Relaxed structures from a DFT study of interstitial K in Ga7AlAs8 (F-43m)

They can include metastable forms and reference structures, such as a clean host or a free molecule. Learned potentials proposed many of the starting structures, and made any amorphous part.

A periodic cell (Al4As32Ga28K, charge +1), relaxed in r2SCAN:
65
Lattice="0 11.3396 0 -11.3396 0 0 0 0 11.3396" pbc="T T T"
Ga -11.333 0.025 0.028
Ga -8.522 2.804 0.024
Al -0.023 5.647 0.03
Ga -5.644 5.676 0.028
Ga -8.493 8.517 0.021
Ga -2.865 8.488 0.023
As -7.077 1.42 1.411
As -1.427 1.417 1.417
As -9.924 4.238 1.415
As -4.253 4.243 1.418
As -7.076 7.088 1.416
As -1.432 7.086 1.415
As -9.921 9.933 1.416
As -4.249 9.932 1.411
Ga -8.516 0.038 2.801
Ga -11.328 2.805 2.807
Ga -5.675 2.839 2.837
Ga -8.491 5.652 2.804
Ga -2.865 5.681 2.808
Ga -5.633 8.494 2.801
Ga -0.018 8.519 2.803
Ga -2.831 11.335 2.836
As -6.99 10.02 4.149
As -9.93 1.41 4.245
As -4.253 1.417 4.243
As -1.51 4.159 4.163
As -9.926 7.085 4.162
As -4.261 7.081 4.244
As -7.09 4.252 4.252
As -1.419 9.919 4.251
Ga -0.144 5.527 5.522
Ga -8.356 8.654 5.513
Ga -8.493 2.805 5.649
Ga -2.866 8.516 5.648
Ga -5.643 0.028 5.679
Al -0.024 0.023 5.656
Ga -2.864 2.806 5.684
Al -5.647 5.647 5.657
As -7.076 1.419 7.086
As -1.431 1.416 7.088
As -9.924 4.165 7.087
As -4.254 4.239 7.088
K -9.918 7.09 7.085
As -6.999 7.087 7.085
As -1.504 7.087 7.086
As -4.252 9.934 7.085
As -9.924 10.011 7.083
Ga -8.49 0.026 8.516
Ga -2.867 0.033 8.498
Ga -5.638 2.804 8.498
Ga -0.018 2.811 8.517
Ga -2.858 5.652 8.517
Ga -5.643 8.52 8.516
Ga -8.358 5.529 8.648
Ga -0.141 8.653 8.645
As -9.928 1.413 9.931
As -4.262 1.409 9.939
As -1.42 4.25 9.922
As -4.256 7.082 9.931
As -7.09 9.92 9.918
As -7 4.159 10.014
As -9.932 7.078 10.013
As -1.511 10.01 10.012
Ga -2.835 2.835 11.333
Al -5.681 11.328 11.338

A periodic cell (Al4As32Ga28K, charge +1), relaxed in r2SCAN:
65
Lattice="0 11.3396 0 -11.3396 0 0 0 0 11.3396" pbc="T T T"
Ga -0.003 0.005 0.004
As -7.179 1.321 1.326
As -4.248 4.253 1.323
As -1.315 7.187 1.315
As -1.417 1.421 1.418
As -9.915 4.25 1.404
As -7.085 7.087 1.416
As -9.916 9.927 1.407
As -4.249 9.918 1.405
Ga -5.81 2.69 2.68
Ga -2.684 5.831 2.686
Ga -11.3 2.817 2.82
Ga -8.524 5.681 2.821
Ga -11.303 8.536 2.842
Ga -5.678 8.527 2.822
Ga -2.816 11.309 2.817
Ga -8.532 11.316 2.853
K -4.234 4.241 4.233
As -1.322 4.252 4.25
As -1.404 9.918 4.249
As -4.252 1.324 4.252
As -9.926 1.399 4.261
As -7.16 4.25 4.253
As -9.918 7.097 4.251
As -4.263 7.159 4.264
As -7.096 9.919 4.251
Ga -8.524 2.818 5.68
Ga -11.308 5.684 5.685
Ga -8.526 8.528 5.662
Ga -2.821 8.528 5.68
Al -11.316 11.303 5.663
Ga -5.684 11.312 5.685
Ga -2.68 2.691 5.811
Al -5.807 5.797 5.807
As -7.086 1.414 7.087
As -9.917 4.251 7.097
As -1.415 7.086 7.086
As -9.92 9.919 7.094
As -4.251 9.92 7.098
As -1.326 1.322 7.179
As -4.253 4.251 7.161
As -7.17 7.165 7.171
Ga -8.501 -0.001 8.501
Ga -11.306 2.842 8.529
Ga -5.679 2.819 8.525
Ga -8.532 5.662 8.533
Ga -2.82 5.681 8.525
Ga -11.337 8.499 8.501
Ga -5.662 8.528 8.527
Ga -2.852 11.316 8.534
As -9.921 1.407 9.923
As -4.26 1.399 9.927
As -1.403 4.25 9.916
As -7.096 4.251 9.918
As -9.928 7.089 9.928
As -4.251 7.096 9.919
As -7.093 9.92 9.92
As -1.405 9.926 9.917
Ga -8.528 2.843 11.308
Ga -2.819 2.817 11.301
Al -11.314 5.649 11.314
Ga -5.685 5.684 11.309
Ga -8.501 8.5 11.337
Ga -2.842 8.536 11.304
Al -5.663 11.303 11.316

A periodic cell (Al4As32Ga28K, charge +1), relaxed in r2SCAN:
65
Lattice="0 11.3396 0 -11.3396 0 0 0 0 11.3396" pbc="T T T"
Ga -0.007 0.008 0.01
Ga -2.851 2.849 0.007
Al -0.053 5.632 0.012
Ga -8.506 8.501 0.007
Ga -2.882 8.48 0.007
Al -5.731 11.31 0.014
As -7.11 1.422 1.395
As -1.445 1.415 1.4
As -4.284 4.242 1.4
As -9.943 4.254 1.394
As -7.119 7.069 1.403
As -1.445 7.075 1.4
As -9.935 9.914 1.398
As -4.295 9.909 1.399
Ga -2.883 0.003 2.788
Ga -5.693 2.826 2.822
Ga -0.036 2.859 2.779
Ga -2.847 5.636 2.785
Ga -8.538 5.665 2.825
Ga -5.726 8.504 2.789
Ga -0.009 8.489 2.792
Ga -8.505 11.33 2.782
As -9.866 1.499 4.143
As -4.377 6.977 4.149
As -4.286 1.403 4.236
As -7.113 4.246 4.227
As -1.443 4.243 4.225
As -9.95 7.082 4.239
As -7.118 9.917 4.218
As -1.447 9.917 4.153
Al -11.238 0.138 5.504
Ga -3.011 8.344 5.511
Ga -5.731 0.003 5.639
Ga -2.88 2.849 5.635
Ga -0.004 5.628 5.638
Ga -8.504 8.488 5.64
Ga -8.505 2.852 5.657
Al -5.73 5.629 5.672
As -7.121 1.418 7.07
As -1.443 1.488 7.064
As -9.935 4.237 7.073
As -4.292 4.239 7.07
As -1.444 6.984 7.072
As -7.117 7.069 7.07
As -9.874 9.921 7.063
As -4.373 9.911 7.077
K -1.453 9.903 7.077
Ga -8.508 0.002 8.501
Ga -0.012 2.848 8.503
Ga -5.728 2.851 8.475
Ga -8.503 5.635 8.476
Ga -2.882 5.631 8.504
Ga -5.732 8.479 8.507
Ga -3.007 0.142 8.635
Ga -11.208 8.356 8.631
As -9.945 1.409 9.908
As -7.113 4.246 9.913
As -1.448 4.24 9.914
As -4.286 7.075 9.907
As -7.119 9.912 9.918
As -4.382 1.494 10.003
As -9.866 6.976 10.003
As -1.444 9.912 9.995
Ga -8.534 2.831 11.321
Ga -5.694 5.664 11.326

A periodic cell (Al8As64Ga56K, charge +1), relaxed in r2SCAN:
129
Lattice="-11.3396 0 11.3396 0 11.3396 11.3396 -11.3396 11.3396 0" pbc="T T T"
As -1.425 1.417 1.416
As -4.252 4.246 1.418
As -7.081 7.089 1.428
As -9.919 9.927 1.428
Ga -5.68 2.843 2.842
Ga -8.505 5.669 2.839
Ga -11.34 8.504 2.84
Ga -14.166 11.331 2.842
As -4.255 1.415 4.243
As -1.513 4.154 4.16
As -4.266 7.087 4.248
As -9.924 12.744 4.249
As -7.091 4.258 4.257
As -9.923 7.086 4.253
As -12.752 9.919 4.257
As -7.092 9.919 4.255
Ga -0.147 5.524 5.521
Ga -8.505 2.839 5.669
Ga -11.338 5.671 5.672
Al -5.675 5.671 5.669
Ga -14.169 8.504 5.67
Ga -8.507 8.503 5.673
Al -11.338 11.333 5.67
Ga -16.98 11.369 5.694
Ga -14.207 14.142 5.694
As -7.082 1.429 7.09
As -4.266 4.25 7.085
As -9.922 4.252 7.089
As -12.757 7.086 7.089
As -7.086 7.086 7.085
As -1.507 7.087 7.089
As -15.58 9.927 7.091
As -9.923 9.923 7.087
As -4.263 9.927 7.087
As -12.76 12.744 7.084
As -7.081 12.745 7.087
As -9.923 15.501 7.088
Ga -11.342 2.838 8.504
Ga -14.172 5.668 8.505
Ga -8.506 5.674 8.503
Ga -16.982 8.523 8.524
Ga -11.336 8.503 8.503
Ga -5.677 8.504 8.503
Ga -14.173 11.343 8.512
Ga -8.505 11.333 8.504
Ga -19.826 11.367 8.523
Ga -11.36 14.142 8.523
Ga -17.007 14.176 8.512
Ga -14.207 16.989 8.522
Ga -0.148 8.657 8.653
Ga -8.355 16.865 8.652
As -9.919 1.43 9.927
As -12.752 4.258 9.918
As -7.089 4.256 9.918
As -15.581 7.09 9.929
As -9.926 7.085 9.924
As -4.265 7.087 9.927
As -18.416 9.934 9.933
As -12.755 9.921 9.918
As -7.09 9.92 9.919
As -9.922 12.745 9.928
As -15.593 12.758 9.923
As -4.254 12.755 9.932
As -12.759 15.591 9.927
As -1.517 10.018 10.022
As -6.995 15.495 10.018
As -9.926 18.427 10.014
Ga -14.167 2.843 11.329
Al -11.341 5.67 11.335
Ga -14.173 8.515 11.341
Ga -8.506 8.504 11.332
Al -17.001 11.348 11.348
Ga -11.348 11.339 11.338
Al -5.678 11.332 11.331
Ga -19.835 14.176 11.34
Ga -14.177 14.172 11.341
Ga -17.009 17.001 11.338
Ga -16.98 5.691 11.368
Ga -19.825 8.523 11.366
Ga -22.656 11.369 11.368
Ga -8.526 14.143 11.374
Al -11.356 16.992 11.372
Ga -14.207 19.822 11.375
As -9.922 4.248 12.742
As -12.762 7.087 12.743
As -7.083 7.086 12.743
As -9.924 9.927 12.746
As -15.592 9.924 12.757
As -4.255 9.935 12.757
As -18.426 12.758 12.757
As -12.756 12.757 12.755
As -7.076 12.753 12.757
As -15.592 15.593 12.756
As -9.922 15.588 12.768
As -12.76 18.426 12.767
Ga -14.202 5.693 14.146
Ga -11.36 8.522 14.144
Ga -8.528 11.372 14.145
Ga -22.655 14.145 14.144
Ga -19.826 16.989 14.142
Ga -16.975 19.821 14.142
Ga -17.008 8.514 14.175
Ga -19.836 11.342 14.176
Ga -14.179 11.345 14.17
Ga -17.006 14.171 14.171
Ga -11.346 14.176 14.174
Ga -14.174 17.004 14.174
As -9.919 7.088 15.501
As -6.987 10.021 15.491
As -12.762 9.93 15.587
As -15.594 12.757 15.594
As -9.926 12.769 15.588
As -18.421 15.589 15.588
As -12.754 15.597 15.594
As -15.581 18.425 15.589
Ga -8.354 8.657 16.857
Ga -14.204 8.522 16.989
Ga -17.011 11.338 17.001
Al -11.357 11.37 16.992
Ga -19.826 14.143 16.989
Ga -14.173 14.176 17.001
Al -16.978 16.991 16.992
As -9.922 10.012 18.425
As -12.761 12.768 18.422
As -15.58 15.587 18.425
K -21.26 18.429 18.426
As -18.334 18.428 18.421
Ga -14.203 11.372 19.823
Ga -16.977 14.145 19.823

A periodic cell (Al4As32Ga28K, charge +1), relaxed in HSE06:
65
Lattice="0 11.3396 0 -11.3396 0 0 0 0 11.3396" pbc="T T T"
Ga -11.327 0.03 0.031
Ga -8.528 2.8 0.031
Ga -5.64 5.683 0.032
Al -0.017 5.652 0.019
Ga -8.498 8.512 0.012
Ga -2.87 8.482 0.031
As -7.076 1.416 1.415
As -1.429 1.419 1.416
As -9.924 4.248 1.414
As -4.251 4.24 1.416
As -7.084 7.088 1.413
As -1.421 7.085 1.414
As -9.922 9.925 1.412
As -4.254 9.934 1.414
Ga -8.527 0.036 2.8
Ga -11.32 2.801 2.804
Ga -5.679 2.843 2.839
Ga -8.494 5.657 2.81
Ga -2.869 5.69 2.804
Ga -5.633 8.483 2.8
Ga -0.013 8.516 2.81
Ga -2.827 11.331 2.839
As -6.976 10.033 4.139
As -4.254 1.416 4.237
As -1.522 4.15 4.151
As -9.924 7.086 4.18
As -9.93 1.408 4.254
As -7.095 4.256 4.256
As -4.262 7.079 4.255
As -1.414 9.915 4.255
Ga -0.15 5.521 5.514
Ga -8.347 8.663 5.503
Ga -5.637 0.033 5.688
Al -0.017 0.011 5.663
Ga -8.499 2.812 5.655
Ga -2.869 2.801 5.689
Al -5.659 5.653 5.663
Ga -2.858 8.511 5.654
As -7.084 1.419 7.085
As -1.422 1.415 7.085
As -9.926 4.184 7.089
As -4.255 4.248 7.085
K -9.918 7.091 7.083
As -7.019 7.091 7.085
As -1.487 7.084 7.088
As -4.251 9.926 7.085
As -9.918 9.991 7.085
Ga -8.493 0.022 8.515
Ga -2.87 0.035 8.488
Ga -5.636 2.8 8.488
Ga -0.014 2.814 8.515
Ga -2.856 5.656 8.515
Ga -5.649 8.517 8.515
Ga -8.35 5.521 8.653
Ga -0.15 8.661 8.651
As -9.925 1.414 9.926
As -4.262 1.408 9.938
As -1.415 4.255 9.916
As -4.256 7.084 9.926
As -7.093 9.916 9.916
As -6.989 4.147 10.023
As -9.932 7.079 9.99
As -1.523 10.02 10.023
Ga -2.832 2.838 11.327
Al -5.685 11.326 11.335

A periodic cell (Al4As32Ga28K, net moment 1 μB), relaxed in HSE06:
65
Lattice="0 11.3396 0 -11.3396 0 0 0 0 11.3396" pbc="T T T"
Ga -11.332 0.029 0.032
Ga -8.52 2.806 0.027
Ga -5.641 5.678 0.032
Al -0.017 5.654 0.022
Ga -8.497 8.513 0.024
Ga -2.865 8.489 0.026
As -7.078 1.416 1.413
As -1.426 1.421 1.413
As -9.927 4.242 1.411
As -4.248 4.244 1.413
As -7.077 7.087 1.412
As -1.429 7.083 1.411
As -9.923 9.934 1.412
As -4.254 9.931 1.413
Ga -8.525 0.028 2.807
Ga -11.329 2.799 2.807
Ga -5.676 2.838 2.836
Ga -8.495 5.651 2.805
Ga -2.871 5.681 2.808
Ga -5.642 8.484 2.807
Ga -0.019 8.515 2.805
Ga -2.832 11.334 2.837
As -1.512 4.158 4.145
As -6.981 10.029 4.142
As -9.931 1.408 4.246
As -4.249 1.421 4.24
As -9.923 7.087 4.164
As -4.262 7.079 4.246
As -7.091 4.253 4.254
As -1.417 9.919 4.254
Ga -0.154 5.516 5.524
Ga -8.353 8.656 5.511
Ga -5.642 0.028 5.684
Al -0.021 0.018 5.663
Ga -8.498 2.8 5.653
Ga -2.863 2.807 5.685
Al -5.652 5.65 5.663
Ga -2.87 8.512 5.653
As -7.075 1.419 7.083
As -1.428 1.416 7.087
As -9.917 4.176 7.079
As -4.254 4.243 7.087
K -9.92 7.089 7.087
As -7.003 7.087 7.088
As -1.494 7.093 7.078
As -4.251 9.934 7.083
As -9.923 10.006 7.087
Ga -8.494 0.027 8.519
Ga -2.872 0.029 8.496
Ga -5.641 2.799 8.495
Ga -0.014 2.813 8.513
Ga -2.856 5.656 8.513
Ga -5.643 8.516 8.519
Ga -8.363 5.512 8.658
Ga -0.158 8.647 8.658
As -9.925 1.421 9.93
As -4.26 1.411 9.935
As -1.415 4.255 9.919
As -4.249 7.085 9.929
As -7.09 9.92 9.92
As -6.982 4.157 10.015
As -9.925 7.085 10
As -1.513 10.028 10.015
Ga -2.836 2.834 11.331
Al -5.68 11.329 11.338

A periodic cell (Al4As32Ga28K, charge +1), relaxed in DD-RSH-CAM:
65
Lattice="0 11.3396 0 -11.3396 0 0 0 0 11.3396" pbc="T T T"
Ga -11.327 0.028 0.029
Ga -8.529 2.802 0.028
Al -0.021 5.649 0.022
Ga -5.642 5.682 0.029
Ga -8.496 8.514 0.014
Ga -2.868 8.481 0.028
Al -5.682 11.328 -0.001
As -7.075 1.416 1.41
As -1.427 1.418 1.416
As -9.927 4.249 1.411
As -4.252 4.243 1.416
As -7.083 7.088 1.414
As -1.421 7.082 1.411
As -9.922 9.927 1.414
As -4.253 9.935 1.41
Ga -8.526 0.036 2.801
Ga -11.322 2.803 2.805
Ga -5.676 2.841 2.838
Ga -8.493 5.655 2.809
Ga -2.867 5.688 2.805
Ga -5.634 8.484 2.8
Ga -0.015 8.517 2.809
Ga -2.829 11.334 2.837
As -6.98 10.03 4.14
As -4.252 1.418 4.241
As -1.516 4.154 4.156
As -9.923 7.087 4.177
As -9.935 1.405 4.254
As -7.088 4.256 4.255
As -4.265 7.075 4.254
As -1.415 9.921 4.255
Ga -0.145 5.525 5.52
Ga -8.35 8.66 5.507
Ga -5.639 0.031 5.687
Al -0.021 0.014 5.661
Ga -8.496 2.809 5.651
Ga -2.866 2.804 5.69
Al -5.656 5.649 5.661
Ga -2.861 8.514 5.65
As -7.082 1.419 7.085
As -1.421 1.413 7.084
As -9.923 4.18 7.086
As -4.257 4.249 7.084
K -9.916 7.093 7.085
As -7.011 7.086 7.081
As -1.49 7.087 7.086
As -4.251 9.928 7.085
As -9.924 9.999 7.081
Ga -8.491 0.022 8.516
Ga -2.869 0.033 8.49
Ga -5.637 2.802 8.49
Ga -0.016 2.815 8.516
Ga -2.855 5.654 8.516
Ga -5.648 8.518 8.516
Ga -8.355 5.524 8.65
Ga -0.146 8.655 8.649
As -9.927 1.414 9.926
As -4.265 1.405 9.94
As -1.416 4.254 9.923
As -4.256 7.083 9.926
As -7.087 9.923 9.922
As -6.993 4.15 10.02
As -9.935 7.075 9.999
As -1.52 10.016 10.02
Ga -2.835 2.835 11.331

A periodic cell (Al4As32Ga28K, net moment 1 μB), relaxed in DD-RSH-CAM:
65
Lattice="0 11.3396 0 -11.3396 0 0 0 0 11.3396" pbc="T T T"
Ga -11.329 0.027 0.032
Ga -8.527 2.801 0.03
Ga -5.643 5.68 0.032
Al -0.017 5.653 0.021
Ga -8.501 8.508 0.017
Ga -2.868 8.483 0.03
Al -5.681 11.329 -0.001
As -7.072 1.413 1.411
As -1.425 1.422 1.411
As -4.248 4.245 1.411
As -9.928 4.251 1.41
As -7.082 7.088 1.411
As -1.419 7.081 1.41
As -9.921 9.928 1.411
As -4.258 9.938 1.41
Ga -8.531 0.03 2.805
Ga -11.326 2.799 2.807
Ga -5.676 2.84 2.838
Ga -8.496 5.654 2.812
Ga -2.871 5.684 2.807
Ga -5.64 8.479 2.805
Ga -0.016 8.514 2.812
Ga -2.83 11.334 2.838
As -1.518 4.153 4.145
As -6.971 10.039 4.13
As -4.252 1.418 4.239
As -9.921 7.089 4.175
As -9.935 1.406 4.252
As -7.087 4.257 4.259
As -4.264 7.074 4.253
As -1.414 9.923 4.258
Ga -0.152 5.518 5.525
Ga -8.349 8.661 5.507
Ga -5.644 0.026 5.69
Al -0.02 0.014 5.663
Ga -8.501 2.804 5.655
Ga -2.867 2.803 5.691
Al -5.656 5.651 5.663
Ga -2.866 8.509 5.655
As -7.081 1.422 7.085
As -1.417 1.412 7.082
As -9.917 4.184 7.081
As -4.257 4.253 7.082
K -9.918 7.091 7.085
As -7.007 7.083 7.079
As -1.486 7.093 7.08
As -4.248 9.93 7.085
As -9.926 10.002 7.079
Ga -8.494 0.018 8.516
Ga -2.872 0.032 8.493
Ga -5.638 2.799 8.492
Ga -0.012 2.816 8.514
Ga -2.854 5.658 8.514
Ga -5.651 8.515 8.516
Ga -8.361 5.516 8.657
Ga -0.154 8.649 8.655
As -9.922 1.417 9.924
As -4.263 1.408 9.94
As -1.41 4.26 9.922
As -4.253 7.088 9.924
As -7.085 9.924 9.926
As -6.982 4.15 10.02
As -9.933 7.078 9.995
As -1.52 10.028 10.019
Ga -2.835 2.835 11.33
